Within DD-PBE0 on HSE06 geometries, a Ti-for-Al substitution (Ti_Al) in AlN (charge -1, spin 1, about C3v symmetry, nucleus: Al with 4 N at 1.84 to 1.92 Å, 3.22 Å from the atom with the most spin, mean of 3 alike) is found to have a ²⁷Al C_Q of -5.40 MHz and an atomic spin population (Voronoi partitioning) of 0.011 electrons.